baddeleyite-type HfO2, In-Cu pair (In(Hf)–Cu(i)), lowest formation energy configuration for each q / HSE06 (remark: the supercell may bias an open shell's anisotropy; not checked against measurements) / change in formation energy at a hydrostatic volume change of -1.5% (charge +1, Fermi level at the valence band top) 165 meV / change in formation energy at a hydrostatic volume change of +1.5% (charge +1, Fermi level at the valence band top) -176 meV / change in formation energy at -2% biaxial strain in the (001) plane (charge +1, Fermi level at the valence band top) 302 meV / change in formation energy at +2% biaxial strain in the (001) plane (charge +1, Fermi level at the valence band top) -318 meV / change in formation energy at -1% strain under uniaxial stress along [100] (charge +1, Fermi level at the valence band top) 68 meV / change in formation energy at +1% strain under uniaxial stress along [100] (charge +1, Fermi level at the valence band top) -72 meV
gaseous InCl2Br, name: bromodichloroindium / G0W0@ωB97X-D3(BJ)//ωB97X-D3(BJ) (remark: not checked against measurements) / binding energy of occupied level 2 (counted from the highest, with levels of like energy grouped) 11.9 eV / binding energy of occupied level 3 (counted from the highest, with levels of like energy grouped) 12.1 eV / binding energy of occupied level 4 (counted from the highest, with levels of like energy grouped) 12.5 eV / binding energy of occupied level 5 (counted from the highest, with levels of like energy grouped) 13.0 eV / binding energy of occupied level 6 (counted from the highest, with levels of like energy grouped) 13.2 eV / binding energy of occupied level 7 (counted from the highest, with levels of like energy grouped) 15.3 eV
α-cristobalite SiO2(101) surface with 4.9 single silanol groups per nm², band of the O-H stretch of OH bonded to Hf and Si (one mode per cell) at the reacting site after the step O-HfCl3* + O → O-HfOCl2* + Cl (earlier: HfCl4 binds at O-H and loses Cl as HCl), A_cell = 1.6 nm² / rev-vdW-DF2 (remark: such values missed their lab check in r2SCAN+rVV10; the product may have lower forms) / harmonic wavenumber 3570 cm-1
slab of GaN(0001) passivated with OH on ¾ of its uppermost Ga atoms and H2O on the remaining ¼, etch step *Ga + *OH + HF(g) + HF(g) → *Ga-F + HF(g) + H2O(g) (HF turning OH into H2O, with a second HF as the proton's relay), A = 1.05 nm² per surface cell / r²SCAN+rVV10 (remark: not checked against measurements; a higher saddle may lie on the way; the polar slab has an unscreened field; the saddle covers only a later part of the step; the saddle covers only part of the step; the saddle may be that of another motion; the surface is metastable, as it has a lower form) / reverse barrier (from an intermediate) 0.44 eV
amorphous ternary oxide containing indium and zinc in a mole ratio of 1 to 2, O atom (neighbours Zn at 1.91 Å (which has 4 O), Zn at 1.96 Å (4 O), Zn at 2.00 Å (4 O), In at 2.18 Å (5 O)), quenched structure 1, no defects, broadening of 1 eV, energy axis shifted so the ZnO peak matches experiment / r²SCAN with a full core hole (remark: not checked against measurements; a learned potential made the glass) / peak cross-section of the O K-edge absorption (1st of 2 peaks) 0.93 Mb / peak cross-section of the O K-edge absorption (2nd of 2 peaks) 0.99 Mb
clean amorphous Al2O3 surface, ligand transfer O* + SF4 → O-SF3* + F*, which hands F to a top Al atom (originally bonded to 3 O), A = 1.11 nm² per surface cell / r²SCAN+rVV10 (remark: one patch of a glass that a learned potential made) / zero-point correction to the reaction energy (from the separated reactants to the product) 0.03 eV
amorphous Si3N4 terminated with 4.3 F atoms and 4.3 NH groups per nm², etch step (*N)2(*NH)SiF + HF(g) + NH3(g) → (*N)2SiF2···*NH2 + NH3(g) (HF adding across the Si-N back bond (to *NH), with NH3 as the proton's relay), at the Si initially bonded to F (1.59 Å) and three N (1.69, 1.80 and 1.84 Å), 1.16 nm² cell / r²SCAN+rVV10 (remark: not checked against measurements; one patch of a glass that a learned potential made; one site of one small amorphous model; the surface is metastable, as it has a lower form) / co-adsorption energy of both molecules before reaction (negative if bound) -1.46 eV
a-InGaZnO (In:Ga:Zn = 3:1:2), In atom (bonded to 5 O; 3.25 Å from the defect) at an O vacancy holding one H (charge +1; as H on metal; the missing O was bonded to 1 In and 2 Zn; nearest metals Zn at 1.9 Å, Zn at 2.0 Å, In at 2.1 Å, In at 3.3 Å and Ga at 3.4 Å) / r²SCAN (remark: such values missed their lab check, which had only other elements; a learned potential made the glass) / quadrupole coupling C_Q of ¹¹⁵In -185 MHz / field-gradient asymmetry η 0.38
diamond(111), with one H on each top C atom, band of the antisymmetric N-C stretch of CH3 bonded to N (mixed with the rock of CH3 bonded to N; 3 modes per cell) at the reacting site after the step C-H* + Hf(NMe2)4 → C-Hf(NMe2)3* + HNMe2, 0.9 nm² cell / r²SCAN+rVV10 (remark: the product may have lower forms) / mean length of the stretching bonds 1.450 Å / Cartesian force constant between the bond's two atoms (along the bond) 20.0 eV/Å² / share of the named motion in the band 77 %
bare (11-20) face of 4H-SiC, surface Si atom (bonded to 3 C, and to N of the adsorbate; level with the adsorbate-free surface's top heavy atom) beside intact adsorbed pyridine, adsorbate coverage of 0.93 per nm² / HSE06 ΔSCF on r²SCAN+rVV10 geometries / core-level Si 2p3/2 binding energy (from the vacuum level of the adsorbate-free surface, calibrated to one measured line) 105.23 eV / core-level Si 2p3/2 binding-energy shift (relative to the substrate's own line) -0.34 eV
tetragonal Al3Zr (I4/mmm, No. 139), self-supporting film (orientation (110), thickness 0.71 nm), D0₂₃, 5 layers, double-sided Al termination, 300 K, conduction along [1-10] / RPBE on rescaled r²SCAN geometries (remark: not checked against measurements) / ballistic conductance per width 3.87 G₀/nm / ballistic conductance per cross-sectional area 0.419 ×10¹⁵ S/m² / ratio to the bulk's ballistic conductance per area 0.992 / ratio to the bulk's conductivity (at the same constant relaxation time) 0.533
cubic AuAl2 (Fm-3m, No. 225), Mg substituting for Al / PBEsol on r²SCAN geometries (remark: not checked against measurements) / solution energy (against bulk Mg and bulk Al) 0.07 eV